{"compound": "a shorted capacitor of wurtzite GaN (0001) between C-ended TiC(111) electrodes", "system": "8 cation planes thick, rock-salt TiC strained to fit the film, single domain", "method": "RPBE on r2SCAN+rVV10 geometries", "remark": "the same calculation in r2SCAN+rVV10 missed its lab check; an interface reacted; a band edge is near the Fermi level in r2SCAN+rVV10, so carriers may spill into the film; includes any change in the interface's bonding", "Φn(P away from electrode) − Φn(P toward electrode) [eV]": -1.52}
{"compound": "hydroxylated (001) surface of monoclinic HfO₂ with 7.6 bridging OH groups per nm²", "system": "band of the O-H stretch of hydrogen-bonded OH bonded to two Hf (the higher in wavenumber of 2 such; one mode per cell) at the reacting site after the step O-H* + SiMe3(NMe2) → O-SiMe3* + HNMe2, supercell cross-section 1.1 nm²", "method": "rev-vdW-DF2", "remark": "not checked against measurements; the product may have lower forms", "surface-normal component of the infrared intensity per cell [km/mol]": 1.2}
{"compound": "a single Cu adatom on TiN(111), with a full layer of O in the places of the next N, and H on one O in three", "system": "unreacted with the surface", "method": "RPBE", "remark": "the same calculation in r2SCAN+rVV10 missed its lab check; the intact adatom is only metastable; an idealized termination", "energy required to remove the adatom from the surface to vacuum as a free atom [eV]": 0.39}
{"compound": "amorphous form of InGaZnO₄", "system": "O atom (bonded to 1 In, 1 Ga and 2 Zn at 1.91 to 2.19 Å), undefected host, quenched structure no. 3", "method": "r2SCAN with semicore states", "remark": "such values missed their lab check; a learned potential made the glass", "¹⁷O C_Q [MHz]": 2.57}
{"compound": "the gas-phase dissociative electron attachment e⁻ + CoF3 → CoF2⁻ + F", "method": "PBE0-D3(BJ)//ωB97X-D3(BJ)", "remark": "not checked against measurements", "thermodynamic threshold energy at 0 K [eV]": 1.16}
{"compound": "reaction Ni(CH3N(CH3)CH2C(CH3)O)(dmap)* → Ni(dmap)* + CH3N(CH3)CH2C(CH3)O* on Al/Ni-terminated NiAl(110)", "system": "dmap: 1-dimethylamino-2-propoxide", "method": "r2SCAN+rVV10//rev-vdW-DF2", "remark": "the same calculation in rev-vdW-DF2 missed its lab check; close to its periodic image, so may depend on the cell's size; no saddle was found on the path", "proposed-path barrier height above the adsorbed initial state [eV]": 0.18}
{"compound": "Rb₂LaNb₂O₇", "space_group": "Cmcm", "system": "DFT structure at the r2SCAN level, a axis longest and c shortest", "method": "HSE06 + Boltzmann transport with a constant mean free path", "remark": "not checked against measurements", "transverse ordinary magnetoresistance Δρ/ρ0 (three-axis mean, B × mean free path = 100 T·nm) [%]": 0.49, "transverse ordinary magnetoresistance Δρ/ρ0 (three-axis mean, B × mean free path = 1000 T·nm) [%]": 30, "orbital Δρ/ρ (B ∥ I, three-axis average, Bℓ = 100 T nm) [%]": 0.046, "orbital Δρ/ρ (B ∥ I, three-axis average, Bℓ = 1000 T nm) [%]": 1.3}
{"compound": "zincblende Si₀.₅Ge₀.₅", "space_group": "F-43m", "system": "Si interstitial (Siᵢ), atomically ordered alloy, net magnetization 0 μB/cell (q = +2), 1 μB/cell (q = +1)", "method": "r2SCAN meta-GGA", "remark": "it has rearranged away from the named sites; one charge is never the lowest (negative U); such values missed their lab check", "relaxation energy in charge state +2, from the equilibrium geometry of charge state +1 [eV]": 0.86}